β-Si₃N₄(0001) covered with NH₂ (6.0 nm⁻²) and NH (6.0 nm⁻²), band of the twist of NH2 bonded to Hf and Si (mixed with the wag of NH2 bonded to Hf and Si; 2 modes per cell) at the reacting site after the step N-H* + HfCl4 → N-HfCl3* + HCl, slab model with a cell area of 1.5 nm²
functional: r2SCAN+rVV10
remark: the product may have lower forms
portion of the band attributable to the stated motion: 67 %

(100) facet of δ-ZnCl₂, reaction Zn(PEt3)2* + 2 Cl* → Zn vacancy + ZnCl2(PEt3)2(g) at a top Zn atom (originally bonded to 4 Cl), in-plane supercell area: 1.82 nm2
functional: r2SCAN+rVV10
remark: not checked against measurements
E_des(etch product): 2.20 eV